Computed values

| Crystal | Space group | Case | Method | Remark | Result |
|---|---|---|---|---|---|
| non-crystalline In–Ga–Zn oxide with [In]:[Ga]:[Zn] = 2:1:2 | - | In atom (bonded to 5 O at 2.05 to 2.26 Å), no defects, quench #1 | r2SCAN meta-GGA | such values missed their lab check, which had only other elements; a learned potential made the glass | ¹¹⁵In quadrupole coupling C_Q (eQV_zz/h) -259 MHz; EFG tensor asymmetry 0.72 |
| wurtzite ZnO | P63mc | Au on Zn's site, charge -1, Au relaxed off the site, no free-carrier scattering, 1e20 defects/cm³ | HSE06 (partly with r2SCAN force constants) + T-matrix and Boltzmann transport | the same calculation in r2SCAN missed its lab check on dopants that give free carriers | mean inverse phonon lifetime at 1.5 THz from the defect mass difference alone 8.1 ns⁻¹; mean inverse phonon lifetime at 2 THz from the defect mass difference alone 68 ns⁻¹; mean inverse phonon lifetime at 3 THz from the defect mass difference alone 34 ns⁻¹; mean inverse phonon lifetime at 4 THz from the defect mass difference alone 29 ns⁻¹ |
| amorphous oxide of Ga and Zn in the atomic ratio 1:1 | - | O atom (bonded to 2 Ga and 1 Zn; 3.56 Å from the defect) at interstitial H (charge -1; as H on metal; nearest metals Ga at 1.6 Å, Ga at 2.2 Å, Ga at 3.0 Å, Zn at 3.1 Å and Zn at 3.3 Å) | r2SCAN meta-GGA | such values missed their lab check; a learned potential made the glass; usually not the lowest form at this charge | ¹⁷O NMR quadrupolar coupling parameter C_Q 5.36 MHz; EFG tensor asymmetry 0.45 |
| the reaction MoOF4* + Si(CH3)3* → MoOF3* + SiF(CH3)3* on Mo(110) | - | - | harmonic transition-state theory on optB88-vdW//rev-vdW-DF2 | the same calculation in rev-vdW-DF2 missed its lab check on barriers; only an estimate, as no saddle converged | log10(k_f/s⁻¹) at 200 °C, per site at unit coverages 8.1; log10(k_f/s⁻¹) at 300 °C, per site at unit coverages 9.1; log10(k_f/s⁻¹) at 400 °C, per site at unit coverages 9.8; log10 of the backward rate constant in site⁻¹ s⁻¹ at 300 °C and unit coverages 5.5 |